First-principles data

1. bare Si(100) p(2×2) surface with tilted dimers, Cl atom (bonded to S, and to Si of the surface; one of 2 alike) of intact adsorbed SOCl2, coverage 0.85 per nm²: r2SCAN on r2SCAN+rVV10 geometries (remark: at best metastable, as a reacted form is lower; a bond of the surface opens) ground-state partial charge on Cl from Bader analysis -0.58 e, range (max − min) of Cl 2p3/2 shifts over like atoms in the initial-state approximation 0.15 eV
2. a-InGaZnO₄ (6.9 OH/nm²), Cl atom (in Cl5Si2; bonded to Si; one of 5 alike) of the adsorbed product of the step O-H* + Si2Cl6 → O-Si(SiCl3)Cl2* + HCl (SiCl3 = trichlorosilyl), coverage 0.86 per nm²: r2SCAN on r2SCAN+rVV10 geometries (remark: one small patch, and a learned potential made the glass; the surface is metastable, as it has a lower form; the product may have lower forms) ground-state partial charge on Cl from Bader analysis -0.73 e, Bader charge of Cl with the core hole (hole charge included) 0.02 e, increase in the adsorbate's Bader electron population with the core hole (an overestimate of the charge transfer) 0.10, range (max − min) of Cl 2p3/2 shifts over like atoms in the initial-state approximation 0.21 eV
3. clean (111) surface of platinum, Cl atom (in Cl3Hf; bonded to Hf; one of 2 alike) of the adsorbed product of the step HfCl4 → HfCl3* + Cl*, coverage 0.94 per nm²: r2SCAN on r2SCAN+rVV10 geometries (remark: the program warned about the relaxation's electronic state; the product may have lower forms) ground-state partial charge on Cl from Bader analysis -0.59 e, Bader charge of Cl with the core hole (hole charge included) 0.06 e, increase in the adsorbate's Bader electron population with the core hole (an overestimate of the charge transfer) 0.52
4. clean (010)-oriented NiSi surface (Pnma convention, b shorter than a and c), Cl atom (in AlCl2; bonded to Al) of reacted AlMeCl2 (split into AlCl2 (on Ni and Si) and CH3 (on Si)), coverage 0.89 per nm²: r2SCAN on r2SCAN+rVV10 geometries (remark: the thin slab distorts; the surface is metastable, as it has a lower form; other products may be lower) ground-state partial charge on Cl from Bader analysis -0.81 e, Bader charge of Cl with the core hole (hole charge included) -0.05 e, increase in the adsorbate's Bader electron population with the core hole (an overestimate of the charge transfer) 0.57